Simulation summary

InAlP₂ (P-4m2) with 6.25% C substitution for P (1.4×10²¹ cm⁻³), ordered alloy, periodic dopants in charge state q = 0, undoped lattice parameters from r2SCAN, w/o SOC / HSE06 on r²SCAN geometries (remark: not checked against measurements) / energy of the lowest split conduction-band-edge level in the doped crystal relative to the undoped edge: 0.004 eV / fraction of conduction-band-edge spectral weight in the lowest of the split levels: 72 % / doping-induced shift of the second-lowest level of the split conduction band edge: 0.205 eV / unfolded spectral weight of the second-lowest component of the split conduction band minimum: 17 % / change in energy on doping of the third-lowest component of the split conduction band edge: 0.478 eV / spectral weight of level 3 (third-lowest in energy) of the split conduction band edge: 10 %